| crystal | system | functional | remark | result |
|---|---|---|---|---|
| amorphous InZnO_x (In/Zn = 5/1) | In atom (bonded to 5 O; to 6 O without the defect; 2.59 Å from the defect) at an O vacancy (charge +2; the missing O was bonded to 4 In and 1 Zn; nearest metals Zn at 2.2 Å, In at 2.5 Å, In at 2.6 Å, In at 2.7 Å and In at 2.8 Å) | r2SCAN meta-GGA | such values missed their lab check, which had only other elements; a learned potential made the glass | ¹¹⁵In NMR quadrupolar coupling parameter C_Q -175 MHz; electric-field-gradient (EFG) asymmetry η 0.23 |
| a-InGaZnO₄ model prepared by cooling at 3 K/ps | In atom (bonded to 6 O; 3.94 Å from the defect) at an O vacancy (charge 0; the missing O was bonded to 2 In and 1 Ga; nearest metals Ga at 1.6 Å, In at 1.8 Å, In at 2.4 Å, Ga at 3.3 Å and Zn at 3.4 Å) | LAK on r2SCAN geometries | such values missed their lab check, which had only other elements; a learned potential made the glass | ¹¹⁵In NMR quadrupolar coupling parameter C_Q 148 MHz |
| amorphous In-Zn oxide (In:Zn = 1:1) | In atom (neighbours O at 2.04, 2.06 and 2.10 Å; H at 1.75 Å; nearest metal Zn at 2.97 Å; 1.75 Å from the defect) at interstitial H (charge -1; as H on metal; nearest metals In at 1.7 Å, In at 1.9 Å, In at 2.7 Å, In at 2.8 Å and In at 3.4 Å) | HSE06 on r2SCAN geometries | such values missed their lab check, which had only other elements; a learned potential made the glass; usually not the lowest form at this charge | ¹¹⁵In NMR quadrupolar coupling parameter C_Q 154 MHz; electric-field-gradient (EFG) asymmetry η 0.36 |
| amorphous mixed oxide of indium, gallium and zinc in the atomic proportions 2:1:1 | In atom (bonded to 5 O at 2.08 to 2.28 Å), defect-free, quenched sample 1 | HSE06 on r2SCAN geometries | such values missed their lab check, which had only other elements; a learned potential made the glass; the sign means little, as η is near 1 | ¹¹⁵In NMR quadrupolar coupling parameter C_Q 150 MHz |
| amorphous mixed oxide of indium, gallium and zinc in the atomic proportions 4:2:3 | In atom (bonded to 6 O; 2.44 Å from the defect) at interstitial H (charge -1; as a hydroxyl; nearest metals In at 2.4 Å, In at 2.5 Å, Ga at 2.9 Å, Ga at 2.9 Å and In at 3.1 Å) | LAK on r2SCAN geometries | such values missed their lab check, which had only other elements; a learned potential made the glass; it may ionize in a larger cell; metals trap two of the electrons, and in HSE06 such forms are almost never as stable as charge +1; includes a lasting rearrangement of the glass | ¹¹⁵In NMR quadrupolar coupling parameter C_Q 258 MHz |
| amorphous In-Ga-Zn oxide (In:Ga:Zn = 3:1:1) | In atom (bonded to 6 O; 3.97 Å from the defect) at interstitial H (charge +1; as a hydroxyl; nearest metals In at 2.5 Å, Zn at 2.6 Å, In at 2.8 Å, In at 2.8 Å and Zn at 2.8 Å) | r2SCAN meta-GGA | such values missed their lab check, which had only other elements; a learned potential made the glass; includes a lasting rearrangement of the glass | ¹¹⁵In NMR quadrupolar coupling parameter C_Q -174 MHz; electric-field-gradient (EFG) asymmetry η 0.80 |
| amorphous In2O3 | In atom (bonded to 5 O; 3.74 Å from the defect) at an O vacancy holding one H (charge +1; as H on metal; the missing O was bonded to 3 In; nearest metals In at 1.9 Å, In at 2.3 Å, In at 2.4 Å, In at 3.4 Å and In at 4.0 Å) | r2SCAN meta-GGA | such values missed their lab check, which had only other elements; a learned potential made the glass | ¹¹⁵In NMR quadrupolar coupling parameter C_Q -87 MHz; electric-field-gradient (EFG) asymmetry η 0.54 |
| amorphous In-Ga-Zn oxide (In:Ga:Zn = 2:1:2) | In atom (bonded to 5 O at 2.06 to 2.34 Å), defect-free, quenched sample 4 | LAK on r2SCAN geometries | such values missed their lab check, which had only other elements; a learned potential made the glass | ¹¹⁵In NMR quadrupolar coupling parameter C_Q -188 MHz |